First-principles data

- AgCu2Al2 (space group P4/mbm, tetragonal), (101) slab, 10.3 Å film: EAM (force field) surface energy 1.34 J/m²
- ScSbSeTe2 (space group C2/m, monoclinic), 2D form, 2 layers: r²SCAN+D3(BJ) ionisation energy 5.38 eV
- TiNb2Sn (space group P42/mmc), neutral Sn vacancy, 32-atom cell: HSE06 hybrid DFT (remark: doubtful: the average over energy may be far from the value at the Fermi level itself, and can even change the other way) DOS within ~0.4 eV of EF 0.941 states/eV per atom
- Ag2CdHg3Al2S8 (space group C2, monoclinic): DFT (PBEsol) direction-averaged hole mass mh (harmonic mean) 0.249 m_e, formation energy referenced to the Ama2 phases of AgCd2AlS4 and AgHg2AlS4 -1.144 meV/atom